Task: estimate the r²SCAN result for a neutral P-on-Sb antisite in Ga8P5Sb3 in R3 (32-atom cell, from the pure elements).
Answer: formation energy E$_f$ -0.6 eV

Q: What does MACE-MPA-0 (machine-learned potential) give for a neutral vacant gallium site (site 3 of 3) in La$_2$Au$_3$ZnGa$_4$ in P$\bar{4}$m2 (relative to the pure elements, supercell of 30 atoms)?
A: The formation energy E$_f$ is 1.4 eV.

Task: estimate the PBEsol result for a neutral Sc vacancy in ScSeS in C2/m (36-atom cell, from the pure elements).
Answer: formation energy E$_f$ 5.9 eV

Task: estimate the PET-OMat-S (machine-learned potential) result for a neutral Pt vacancy in BaPtGa3 in I4mm (25-atom cell, from the pure elements).
Answer: formation energy E$_f$ 2.1 eV